formula  symmetry  functional  result
Ti4NbRu5  P4/mmm  DFT (r2SCAN)  ε″ (interband, 0.5 eV) 49; ε″ (interband, 0.75 eV) 34; ε″ (interband, 1 eV) 26; ε″ (interband, 1.25 eV) 20; ε″ (interband, 1.5 eV) 22; ε″ (interband, 2 eV) 35
CsCeTe2  R-3m  r2SCAN+rVV10  V/N 42.1 Å³ per atom